First-principles data

At the r²SCAN level, CaRh₃GeSi [P6̄m2] shows a field gradient Vzz (Ge) of -7.99 ×10²¹ V/m², a field gradient's asymmetry (Ge) of 0.00, a quadrupole coupling size (Ge) of 37.9 MHz, a highest NQR line (Ge) of 6.31 MHz, a field gradient Vzz (Si) of -3.83 ×10²¹ V/m² and a field gradient's asymmetry (Si) of 0.00.
According to r²SCAN, Cu8AuSe6 [R-3] has a field gradient Vzz (Se) of 13.5 ×10²¹ V/m² and a field gradient's asymmetry (Se) of 0.64.
According to r²SCAN, ordered ZrAs₀.₂₅P₀.₇₅ [R3̄m] has a field gradient Vzz (As) of -0.35 ×10²¹ V/m², a field gradient's asymmetry (As) of 0.00, a quadrupole coupling size (As) of 2.63 MHz and a highest NQR line (As) of 1.32 MHz.
According to r²SCAN, Ti₆PtSe₂ [P6̄2m] has a field gradient Vzz (Se) of -2.43 ×10²¹ V/m² and a field gradient's asymmetry (Se) of 0.00.
At the r²SCAN level, RuAl₅ [I4/mcm] shows a field gradient Vzz (Ru) of 3.37 ×10²¹ V/m², a field gradient's asymmetry (Ru) of 0.00, a quadrupole coupling size (Ru) of 37.5 MHz and a highest NQR line (Ru) of 11.3 MHz.
According to r²SCAN, LaAgMo₂O₈ [P3̄m1] has a field gradient Vzz (Ag) of -1.87 ×10²¹ V/m², a field gradient's asymmetry (Ag) of 0.00, a field gradient Vzz (La) of -14.5 ×10²¹ V/m², a field gradient's asymmetry (La) of 0.00, a quadrupole coupling size (La) of 72.0 MHz and a highest NQR line (La) of 15.4 MHz.
At the r²SCAN level, V₂WMn [P4/mmm] shows a field gradient Vzz (V) of 0.25 ×10²¹ V/m², a field gradient's asymmetry (V) of 0.00, a quadrupole coupling size (V) of 0.317 MHz, a highest NQR line (V) of 0.068 MHz, a field gradient Vzz (W) of 12.9 ×10²¹ V/m² and a field gradient's asymmetry (W) of 0.00.
At the r²SCAN level, Rb₂CaV₂O₇ [P2₁/c] shows a field gradient Vzz (Ca) of 0.72 ×10²¹ V/m², a field gradient's asymmetry (Ca) of 0.66, a quadrupole coupling size (Ca) of 0.709 MHz and a highest NQR line (Ca) of 0.145 MHz.
According to r²SCAN, Ba₄RhPd [P2₁/c] has a field gradient Vzz (Rh) of -1.75 ×10²¹ V/m², a field gradient's asymmetry (Rh) of 0.93, a field gradient Vzz (Pd) of -3.62 ×10²¹ V/m², a field gradient's asymmetry (Pd) of 0.66, a quadrupole coupling size (Pd) of 57.8 MHz and a highest NQR line (Pd) of 16.2 MHz.
At the r²SCAN level, AuSn2P [R3m] shows a field gradient Vzz (P) of 1.36 ×10²¹ V/m² and a field gradient's asymmetry (P) of 0.00.
According to r²SCAN, YCu₅ [F4̄3m] has a field gradient Vzz (Y) of 0.00 ×10²¹ V/m².
At the r²SCAN level, Sr₂Ag₄SnGe₃ [P4̄m2] shows a field gradient Vzz (Sr) of 2.23 ×10²¹ V/m², a field gradient's asymmetry (Sr) of 0.17, a quadrupole coupling size (Sr) of 16.5 MHz, a highest NQR line (Sr) of 2.74 MHz, a field gradient Vzz (Sn) of -14.5 ×10²¹ V/m² and a field gradient's asymmetry (Sn) of 0.00.
At the r²SCAN level, Y5O4(SeO3)2Cl3 [C2/m] shows a field gradient Vzz (Se) of -36.7 ×10²¹ V/m² and a field gradient's asymmetry (Se) of 0.10.
According to r²SCAN+U, Ca₃Fe₃SbSi₂O₁₄ [P321] has a field gradient Vzz (Sb) of -3.57 ×10²¹ V/m², a field gradient's asymmetry (Sb) of 0.03, a quadrupole coupling size (Sb) of 46.9 MHz, a highest NQR line (Sb) of 14.1 MHz, a field gradient Vzz (Si) of -3.06 ×10²¹ V/m² and a field gradient's asymmetry (Si) of 0.00.
According to r²SCAN, orthorhombic RuB₂ has a field gradient Vzz (Ru) of 2.33 ×10²¹ V/m², a field gradient's asymmetry (Ru) of 0.60, a quadrupole coupling size (Ru) of 25.9 MHz, a highest NQR line (Ru) of 7.31 MHz, a field gradient Vzz (B) of -0.62 ×10²¹ V/m² and a field gradient's asymmetry (B) of 0.70.
At the r²SCAN+U+rVV10 level, FeBr₂·4H₂O [P2₁/c] shows a field gradient Vzz (Fe) of 15.9 ×10²¹ V/m², a field gradient's asymmetry (Fe) of 0.35, a field gradient Vzz (Br) of 8.12 ×10²¹ V/m², a field gradient's asymmetry (Br) of 0.17, a quadrupole coupling size (Br) of 60.6 MHz and a highest NQR line (Br) of 30.4 MHz.